First-principles data

| Crystal | Space group | System | Theory | Remark | Result |
|---|---|---|---|---|---|
| Mo5N6Zr | C2/m, no. 12 | +3% biaxial strain in the (010) plane, other dimensions held | PET-OMAD-S (machine-learned potential) | - | E(ε) − E(0) 42.25 meV per atom; mean in-plane stress σ_∥ (positive = tensile) 20.70 GPa |
| GeSi2O6 | C2 | +2.4% uniaxial strain along [001], other dimensions held | MACE-MPA-0 (machine-learned potential) | - | E(ε) − E(0) 2.474 meV per atom; uniaxial stress (tension positive) 2.381 GPa |
| SnSi4C5 | I-4m2 | +1.5% biaxial strain in the (100) plane | PBE | - | E(ε) − E(0) 7.410 meV per atom; mean in-plane stress σ_∥ (positive = tensile) 6.802 GPa |
| WMo3O12 | - | sheet, +2% biaxial strain in its plane | PBE | - | E(ε) − E(0) 4.063 meV per atom; mean in-plane 2D stress (positive = tensile) 2.466 N/m |
| HfO5W | Pmn2_1, no. 31 | -3.6% uniaxial strain along [100] | PET-OMat-S (machine-learned potential) | - | E(ε) − E(0) 15.89 meV per atom; uniaxial stress (tension positive) -9.637 GPa |
| ordered CuAl0.25Ga0.75O2 | P-3m1, no. 164 | -1.2% biaxial strain in the (0001) plane | PBE | - | E(ε) − E(0) 2.999 meV per atom; mean in-plane stress σ_∥ (positive = tensile) -3.552 GPa |
| ordered Hf0.25Zr0.25Ti0.5O2 | C222, no. 21 | -2% uniaxial strain along [010] | PBEsol | - | E(ε) − E(0) 2.166 meV per atom; uniaxial stress (tension positive) -2.558 GPa |
| ordered In0.5Ga0.5AlSe3 | R3, no. 146 | +1.12% shear strain between [0001] and [1-100] | PBEsol | - | E(ε) − E(0) 0.220 meV per atom; shear component of the stress tensor 0.284 GPa |
| ordered W0.5Mo0.5S2 | P-6m2, no. 187 | +1% biaxial strain in the (0001) plane | rev-vdW-DF2 | - | E(ε) − E(0) 3.251 meV per atom; mean in-plane stress σ_∥ (positive = tensile) 2.798 GPa |
| O6SnSr2Ti | Fm-3m, no. 225 | -1% biaxial strain in the (001) plane | PET-MAD-S 1.6 (machine-learned potential) | - | E(ε) − E(0) 3.016 meV per atom; mean in-plane stress σ_∥ (positive = tensile) -3.861 GPa |
| BiLiO7V2 | C2, no. 5 | +1.6% uniaxial strain along [001], other dimensions held | MACE-MPA-0 (machine-learned potential) | - | E(ε) − E(0) 0.972 meV per atom; uniaxial stress (tension positive) 1.291 GPa |
| Cr3Si-type triniobium aluminide | - | +1% biaxial strain in the (110) plane, other dimensions held | r²SCAN | doubtful | E(ε) − E(0) 1.492 meV per atom |
| ordered In0.625Ga0.375Te | C2, no. 5 | +1.6% biaxial strain in the (100) plane, other dimensions held | PBEsol | - | E(ε) − E(0) 2.413 meV per atom; mean in-plane stress σ_∥ (positive = tensile) 0.959 GPa |
| Cu3Ni2 | R-3m, no. 166 | +1% uniaxial strain along [0001] | MACE-MPA-0 (machine-learned potential) | - | E(ε) − E(0) 0.891 meV per atom; uniaxial stress (tension positive) 2.482 GPa |
| Hg2ZnTe3 | C2 | +1% biaxial strain in the (100) plane | PBEsol | - | E(ε) − E(0) 0.882 meV per atom; mean in-plane stress σ_∥ (positive = tensile) 0.478 GPa |
| zinc-blende aluminium phosphide | F-43m, no. 216 | +2% biaxial strain in the (001) plane | PET-OMat-S (machine-learned potential) | - | E(ε) − E(0) 6.322 meV per atom; mean in-plane stress σ_∥ (positive = tensile) 2.395 GPa |
| perite BiClO2Pb | - | -2% biaxial strain in the (100) plane | PBEsol | - | E(ε) − E(0) 6.720 meV per atom; mean in-plane stress σ_∥ (positive = tensile) -2.670 GPa |
| wurtzite gallium(III) antimonide | P6_3mc, no. 186 | -2% biaxial strain in the (10-10) plane | PET-OMat-S (machine-learned potential) | - | E(ε) − E(0) 7.375 meV per atom; mean in-plane stress σ_∥ (positive = tensile) -2.003 GPa |
| L12 FePd3 | Pm-3m, no. 221 | -2.4% biaxial strain in the (001) plane | MEAM (force field) | - | E(ε) − E(0) 8.717 meV per atom; mean in-plane stress σ_∥ (positive = tensile) -4.315 GPa |
| ordered Sn0.5Ge0.5N | Ima2, no. 46 | -0.5% biaxial strain in the (001) plane | PET-OMAD-S+D3(BJ) (machine-learned potential) | - | E(ε) − E(0) 0.522 meV per atom; mean in-plane stress σ_∥ (positive = tensile) -1.262 GPa |
| N2ScY | P4/mmm, no. 123 | +1.6% uniaxial strain along [110], other dimensions held | PET-MAD-S 1.6 (machine-learned potential) | - | E(ε) − E(0) 3.354 meV per atom; uniaxial stress (tension positive) 4.935 GPa |
| ordered ZrBr2.5Cl1.5 | P1, no. 1 | +1.2% biaxial strain in the (010) plane | PET-OMat-S+D3(BJ) (machine-learned potential) | - | E(ε) − E(0) 0.843 meV per atom; mean in-plane stress σ_∥ (positive = tensile) 0.349 GPa |
| cubic barium titanium oxide | Pm-3m, no. 221 | -2.4% uniaxial strain along [111] | PET-OMAD-S (machine-learned potential) | - | E(ε) − E(0) 6.985 meV per atom; uniaxial stress (tension positive) -7.508 GPa |
| orthorhombic tridymite (silicon dioxide) | C222_1, no. 20 | +1.5% biaxial strain in the (001) plane | PBEsol | - | E(ε) − E(0) 0.859 meV per atom; mean in-plane stress σ_∥ (positive = tensile) 0.928 GPa |